Simulation summary

rev-vdW-DF2 run on hexagonal titanium selenide (TiSe2) in P63/mmc finished: total-energy difference E − E_R-3m = 122.6 meV atom⁻¹
RPA@r²SCAN run on 2H-TaS2 finished: total-energy difference E − E_R-3m = -36.24 meV atom⁻¹
rev-vdW-DF2 run on tetragonal magnesium indium selenide (MgIn2Se4) in I-4 finished: total-energy difference E − E_R-3m = 3.03 meV atom⁻¹
r²SCAN+SOC run on cubic cesium vanadium chloride (CsVCl6) in F-43m finished: total-energy difference E − E_R-3m = -5.45 meV atom⁻¹
BLYP run on orthorhombic BaIr intermetallic in Cmcm (remark: doubtful: it includes the strain energy of another functional's geometry) finished: total-energy difference E − E_R-3m = -37.56 meV atom⁻¹